When P substituting for Ge (next to 3 Ge and 1 Si) in Ge3Si in P2/m (1 in 24) is calculated with r2SCAN, the substitution energy E_sub is 0.46 eV.

When a neutral Al-on-Zr antisite in D023 ZrAl3 (40-atom supercell) is calculated with PBEsol, the average DOS within approximately ±0.4 eV of the Fermi level is 0.320 states/eV per atom.

We ran SevenNet-l3i5+D3(BJ) (machine-learned potential) on a neutral Ga vacancy in zinc-blende GaP in F-43m (32-atom cell, Ga-rich) and found that its E_f is 3.01 eV.

When Hf3CN2 in Immm, #71 is calculated with MACE-MPA-0 (machine-learned potential), the polycrystalline transverse sound velocity is 3.676 km/s and the Debye temperature from elastic constants is 532.6 K.

We ran PBE+D3(BJ) on a 2D form of C2As2Te in P-3m1, #164 (1-layer) and found that its work function Φ is 4.64 eV.

We ran PBEsol on AlGa2N3 in Cmc2_1, #36 and found that its volumetric mass density is 5.213 g/cc, its average nearest-neighbor distance ⟨dNN⟩ is 1.908 Å, its unit cell dimension a is 9.474 Å, its unit-cell parameter b is 5.467 Å, its c is 5.128 Å and its average distance between Al and its 4 nearest neighbours is 1.891 Å.

When Ge at the Sb position in In2PSb in P3m1, #156 (+0.5% biaxial strain in the (0001) plane, 1/9 doping) is calculated with PET-OMat-S (machine-learned potential), the substitution energy E_sub is 0.40 eV.

We ran MACE-MPA-0+D3(BJ) (machine-learned potential) on a neutral Si vacancy (site 1 of 3) in SiC in P3m1 (24-atom cell, C-rich) and found that its E_f is 3.69 eV.

When ScIn3Ga4N8 in P1 is calculated with PBEsol, the average distance between Sc and its 4 nearest neighbours is 2.076 Å.

We ran PBEsol on a neutral vacant Ni site in NiO in Fm-3m, #225 (32-atom supercell) and found that its electron spin polarization in an energy window around EF is -15.42 %.

When a neutral Se vacancy (next to 3 Ta) in TaTiSe4 in P-6m2 (24-atom cell, from the pure elements) is calculated with optB88-vdW (remark: doubtful: it includes the strain energy of another functional's geometry), the E_f is 2.44 eV.

When a neutral vacant Ti site in TiO2 in P6_422, #181 (27-atom supercell) is calculated with PBEsol, the average outward displacement of the defect's nearest neighbors is -0.025 Å and the maximum displacement of a host atom from its unrelaxed position is 1.200 Å.

We ran r2SCAN+D4 on BiSbP2O8 in Pm, #6 and found that its average volume per atom is 13.4 Å³/atom.

We ran PW91 on VCoAg(100) surface in Imm2, #44 (7.4 Å thick) (remark: doubtful) and found that its average DOS within approximately ±0.2 eV of the Fermi level is 1.099 states/eV per atom.

We ran PBEsol on AuCuInSn in P3m1, #156 (remark: doubtful: the cell and its end members may not have kept one structure) and found that its enthalpy of mixing ΔH_mix from the P-3m1 end members AuCuSn2 and AuCuIn2 is -13.33 meV/atom.

When a 2D form of Ga2SeS in P3m1, #156 (4-layer) is calculated with PBE+D3 (remark: doubtful), the me* is 0.42 mₑ.

We ran PBE on a neutral vacant Te site in Sc6GaTe2 in P-62m, #189 (27-atom supercell) and found that its average DOS within approximately ±0.4 eV of the Fermi level is 1.177 states/eV per atom.

When Sc2AlInO6 in R3, #146 is calculated with PBEsol (remark: doubtful: it includes the strain energy of another functional's geometry), the heat of formation is -2.97 eV/atom.

We ran MEAM (force field) on the (110) surface of Co3Ni in P4/mmm (6.9 Å film) and found that its surface energy per unit area is 2.01 J/m2.

We ran WC on Sb at the As position (site 1 of 2) in Al5P3As2 in R3m, #160 (1 in every 6 substituted) (remark: doubtful: it includes the strain energy of another functional's geometry) and found that its substitution energy E_sub is 0.98 eV.

When AuCu3-type LaPb3 is calculated with PBE (remark: doubtful), the Fermi velocity averaged over the Fermi surface is 4.849 10⁵ m/s.

When a (100)-oriented film of RhCo (approximately 8 Å in thickness, {0001}-oriented in the parent hexagonal frame, ruthenium in place of the outermost cobalt) is calculated with AM05, the net magnetization is 0.41 Bohr magnetons per atom.

When Te substituting for I (4-fold site) in CsI3 in Pnma (4.17% Te) is calculated with PBE, the unit cell dimension a is 11.11 Å, the unit-cell parameter b is 7.269 Å, the c is 10.67 Å, the ⟨d⟩ from the doped site to its 2 NNs is 2.931 Å and the change in average atomic volume is 0.331 %.

We ran PBE on Ga at the Pt position (site 1 of 3) in Pt3NiSi4 in Pm, #6 (16.7% Ga-doped) and found that its unit cell dimension a is 5.474 Å, its unit-cell parameter b is 3.626 Å, its c is 5.971 Å, its ⟨d⟩ from the doped site to its 10 NNs is 2.659 Å and its change in average atomic volume is 1.492 %.